First-principles data

When trigonal Li3LaP2 [No. 164] is calculated with r2SCAN, the theoretical VBM–CBM gap is 0.88 eV. We ran HSE06 on C16H30CrO4P2 [P-1] and found that its theoretical VBM–CBM gap is 4.37 eV.